DFT results

crystal  space group  case  functional  result
trigonal GeSn2C3  No. 156  -  r²SCAN  static dielectric constant 12.4
tetragonal LaIr2In2  No. 139  -  r²SCAN+SOC  E_form -0.38 eV per atom
cubic MgZr3N  No. 221  -  N12  B0 137 GPa
tetragonal K2AgF5  No. 123  -  PET-MAD-S 1.6 (machine-learned potential)  isotropic shear modulus μ (Hill approximation) 4.34 GPa; aggregate Young's modulus Y (VRH) 12.27 GPa; elastic stiffness coefficient c11 39.05 GPa; elastic stiffness coefficient c12 7.13 GPa; elastic stiffness coefficient c13 17.67 GPa; elastic stiffness coefficient c33 64.72 GPa
rhombohedral ordered ZnS0.6Se0.2Te0.2  No. 160  (10-10) biaxial strain, ε = +3%  PET-OMat-S (machine-learned potential)  energy difference ΔE with respect to the unstrained lattice 13.34 meV atom⁻¹; mean in-plane stress (negative in compression) 3.043 GPa
orthorhombic CoNi2CuAl4  No. 47  -  r²SCAN+rVV10  theoretical band gap 0.00 eV
orthorhombic Li5NI2  No. 71  -  PET-OMAD-S (machine-learned potential)  minimum optical phonon frequency ω_min at the Γ point (imaginary modes negative) 60.12 cm⁻¹
tetragonal ordered MgS0.6Te0.4  No. 119  -  MVS  theoretical Eg^dir 3.149 eV